First-principles data

Calculations on TiOSe in P2₁3, No. 198 with hybrid DFT (HSE06) yield a calculated band gap of 1.9 eV.
Calculations on La₅SiTe₄ in I4/m, No. 87 with DFT (r2SCAN) yield a magnetic moment of 0.0 μB per atom.
Calculations on Zr4AgIn3 in I4/mmm with DFT (r2SCAN) (remark: the magnetic order is undecided) yield a magnetic moment of 0.0 μB per atom.
With DFT (r2SCAN), we obtain for Zr₃Ge₂ (201) in P4/mbm, No. 127 a surface energy of 1.8 J/m².
With DFT (r2SCAN), we obtain for the (110) surface of GdPt3 in Pm-3m a surface energy of 1.8 J/m².
With AMSET, without screening, in r2SCAN with spin-orbit coupling, we obtain for chalcopyrite MgSiAs2 in I-42d (temperature: 600, carriers: electrons, doping: 19) a mobility of electrons at 600 K by AMSET of 109 cm²/(V s), a Seebeck coefficient with 10¹⁹ electrons per cm³ at 600 K by AMSET of -269 μV/K and a peak power factor with electrons at 600 K by AMSET of 15.3 μW/(cm K²).
With r2SCAN0, we obtain for potassium fluorohafnate (K₂HfF₆) in C2/c, No. 15 a magnetic moment of 0.0 μB per atom.
With r2SCAN+rVV10, we obtain for the (10-10) surface of Pd3Pb2Sb in P63/mmc a work function of 4.3 eV.
Calculations on GaTi₃N₂ in P6₃/mmc, No. 194 with r2SCAN, quasi-harmonic to first order yield a mean linear thermal expansion at 300 K by r2SCAN of 7.97 10⁻⁶/K, a mean linear thermal expansion from 300 to 1000 K by r2SCAN of 9.3 10⁻⁶/K, a mean Grüneisen parameter at 300 K by r2SCAN of 1.62 and a thermal pressure coefficient at 300 K by r2SCAN of 4.56 MPa/K.
Calculations on spinel MgRh₂O₄ (temperature: 300, mass of: Mg, mass: 112.4) with Boltzmann equation in r2SCAN, with Mg's mass set to 112.4 yield a share of the lattice thermal conductivity that is tunnelling between modes at 300 K by the Boltzmann equation in r2SCAN, with one element's mass changed of 1.00 %, a share of the heat-carrying phonons' scattering that is by four-phonon collisions at 300 K by the Boltzmann equation in r2SCAN, with one element's mass changed of 4.0 %, a free path beyond which half of the heat is carried at 300 K by the Boltzmann equation in r2SCAN, with one element's mass changed of 118.7 nm, a lattice thermal conductivity along a at 300 K by the Boltzmann equation in r2SCAN, with one element's mass changed of 40.51 W/(m K), a lattice thermal conductivity along b at 300 K by the Boltzmann equation in r2SCAN, with one element's mass changed of 40.51 W/(m K) and a lattice thermal conductivity along c at 300 K by the Boltzmann equation in r2SCAN, with one element's mass changed of 40.51 W/(m K).
With r2SCAN+rVV10, we obtain for the (100) surface of Zn5In2Te8 in I-4m2 a surface energy of 0.4 J/m².
Calculations on Tm3Au3Sb4 in I-43d (temperature: 300) with Boltzmann equation in PET-OMat, on a structure that the potential relaxed and DFT didn't yield a share of the lattice thermal conductivity that is tunnelling between modes at 300 K by the Boltzmann equation in a learned potential of 12.94 %, a share of the heat-carrying phonons' scattering that is by four-phonon collisions at 300 K by the Boltzmann equation in a learned potential of 8.5 %, a free path beyond which half of the heat is carried at 300 K by the Boltzmann equation in a learned potential of 28.6 nm, a lattice thermal conductivity along a at 300 K by the Boltzmann equation in a learned potential of 0.94 W/(m K), a lattice thermal conductivity along b at 300 K by the Boltzmann equation in a learned potential of 0.94 W/(m K) and a lattice thermal conductivity along c at 300 K by the Boltzmann equation in a learned potential of 0.94 W/(m K).